compound & system & method & remark & average length of the stretching bonds [Å] \\
\hline
a-SiO2 terminated by OH at an areal density of 4.1 nm⁻² & band of the O-H stretch of hydrogen-bonded OH bonded to Si (the higher in wavenumber of 2 such; one mode per cell) at the reacting site before the step O-H* + SiMe3(OEt) → O-SiMe2(OEt)* + CH4, 1.5 nm² cell & rev-vdW-DF2 & one small patch, and a learned potential made the glass & 0.985 \\